Simulation summary

monoclinic RbMnPaO₅ (space group Cc) / r2SCAN+U / formation energy relative to the convex hull 203 meV atom⁻¹ / calculated density 5.49 g/cm3 / formation energy with SOC -2.665 eV/atom